Q: What does r2SCAN give for Y3MnS6 (#36)?
A: The mean Y Bader volume is 14.6 Å^3, the mean Mn Bader volume is 13.0 Å^3 and the mean S Bader volume is 28.7 Å^3.

Q: What does r2SCAN give for FeSn3 (I41/acd)?
A: The mean Fe Bader volume is 14.1 Å^3 and the mean Sn Bader volume is 25.7 Å^3.

Task: estimate the r²SCAN+rVV10 result for C5H8N2S (#63).
Answer: mean C Bader volume 9.4 Å^3, mean H Bader volume 6.3 Å^3, mean N Bader volume 10.5 Å^3 and mean S Bader volume 32.1 Å^3

Q: What does r2SCAN give for Cs2SrV4O12 (P4/mmm)?
A: The mean Cs Bader volume is 33.7 Å^3, the mean Sr Bader volume is 17.0 Å^3, the mean V Bader volume is 7.9 Å^3 and the mean O Bader volume is 17.8 Å^3.